Calculations on the reaction Si-H* + MoO2Cl2 → Si-Cl* + MoHO2Cl at a full inhibitor layer of butylphosphonic acid (bound by BuPO3H2 + H* → PC4H10O3* + H2; 5.1 per nm²), less one molecule per cell, on H-terminated Si(100)-(2×1), one H per surface dimer atom (A = 1.18 nm², P = 10 Pa) with transition-state theory on rev-vdW-DF2//r2SCAN+rVV10 (remark: not checked against measurements; with estimated vibrations) yield a −k$_{B}$ d ln k$_{des}$/d(1/T) of the gaseous product at 400 °C of 0.90 eV and a log10 of the first-order rate constant for desorption of the gaseous product in s⁻¹ at 400 °C of 10.0.
With rev-vdW-DF2, we obtain for substitutional Hf at a top-layer Si site of the Si-terminated CoSi$_{2}$(111) surface (remark: this method missed its lab check on pure metals; the thin clean slab is slightly more stable with its upper planes slid) a substitution energy of Hf for Si relative to bulk Hf and bulk Si of 0.26 eV and a seg. energy (ref. like site at depth 6.1 Å, negative favors this site) of -0.11 eV.
With PBEsol + Landauer transport, we obtain for the (21-31) TB in hcp-Os (remark: the same calculation in r2SCAN missed its lab check) an area-specific resistance of 1.22 fΩ m², a mean probability of electron backscattering at the interface of 60.0 % and a Landauer conductance per unit area of 0.4917 ×10¹⁵ S/m².
Calculations on an O atom (bonded to 1 In and 2 Ga; 2.52 Å from the defect) at an O vacancy holding one H (charge -1; as H on metal; the missing O was bonded to 1 In, 1 Ga and 1 Zn; nearest metals Zn at 1.5 Å, Ga at 2.0 Å, In at 2.8 Å, In at 3.2 Å and Ga at 3.3 Å) in a-InGaZnO$_{4}$ (cooling rate 270 K/ps) with LAK on r2SCAN geometries (remark: such values missed their lab check; a learned potential made the glass; it may ionize in a larger cell; metals trap two of the electrons, and in HSE06 such forms are almost never as stable as charge +1) yield a ¹⁷O quadrupolar coupling constant C_Q of 5.20 MHz.
With r2SCAN+rVV10, we obtain for the etch step (*N)2SiF2 + H2(g) → (*N)SiHF2 + *NH (H2 breaking the Si-N back bond; once the site has reacted with 1 HF; the site also has a dative bond to *NH2) on β-Si$_{3}$N$_{4}$ (0001) slab with 6.0 surface NH$_{2}$ and 6.0 surface NH per square nanometer (surface area of 1.50 nm² per cell) (remark: other bonds change too) a new Si–H bond length in the product of 1.46 Å and a new N–H bond length in the product of 1.01 Å.
With rev-vdW-DF2, we obtain for the band of the Si-O stretch of O bonded to Hf and Si (mixed with the symmetric Hf-O stretch of O bonded to Hf and Si; the higher in wavenumber of 2 such; one mode per cell) at the reacting site after the step Hf-O-H* + SiCl4 → Hf-O-SiCl3* + HCl (earlier: HfCl4 binds at O-H and loses Cl as HCl, then H2O replaces the grafted group's Cl with OH, releasing HCl (three times)) on α-cristobalite SiO2(101) with 4.9 single silanols per nm² (1.6 nm² cell) (remark: not checked against measurements; the product may have lower forms) an out-of-plane IR intensity per cell of 140 km/mol.
With ωB97M-V//r2SCAN+rVV10, we obtain for the reaction O-H* + HfCp(NMe2)3 → O-Hf(C5H5)(NMe2)2* + HNMe2 (HfCp(NMe2)3 = (cyclopentadienyl)tris(dimethylamido)hafnium) at a full inhibitor layer of bis(dimethylamino)dimethylsilane (bound by SiMe2(NMe2)2 + H* → SiC4H12N* + C2H7N; 1.7 per nm²) on a-HfO$_{2}$ slab with 6.7 surface OH per nm² (A = 1.19 nm² per cell) (remark: not checked against measurements; a product has no bond to the surface, and might desorb; a surface atom is drawn up, over an unknown barrier; one patch of a glass that a learned potential made) a ΔE$_{rxn}$ (separated reactants → adsorbed products) of -0.28 eV and a reaction energy from the separated reactants to the separated products of 0.15 eV.
With ωB97M(2)//PBE0-D3(BJ), we obtain for the gas-phase reaction Pt(CH2CHCH2)2 → Pt + CH2CHCH2CH2CHCH2 (remark: the same calculation in ωB97M-V missed its lab check on main-group barriers; the saddle lies below the separated products; the products need a change of spin) an enthalpy barrier at 298 K for one step of 226.0 kJ/mol.